First-principles data

compound; space group; method; bulk modulus B [GPa]
BaLaSiGe; No. 36; MACE-MPA-0 (machine-learned potential); 37